DFT results

At the HSE06+D3(BJ) level, the O interstitial near the amorphous HfO2/monolayer WS2 interface (0.1 Å into the monolayer WS2 from interface 1, bonded to 1 S at charge 0, bonded to 1 H + 1 Hf at charge -2) (remark: one site in one model; a metastable level; this method missed its lab check; includes rebonding) shows a vertical transition level εv(-1 → 0) above the monolayer WS2 valence band maximum of 1.45 eV, a structural relaxation energy after vertical charging, q = -1 to q = 0 of 0.49 eV and a mass-weighted structural difference between the equilibrium geometries in charge states 0 and -1 of 4.3 amu^½ Å.